r2SCAN meta-GGA predicts that a vanadium-on-Ta substitution in M'-LuTaO4 (space group P2/c, no. 13) (1 in 4) has a substitution energy E_sub of 2.3 eV.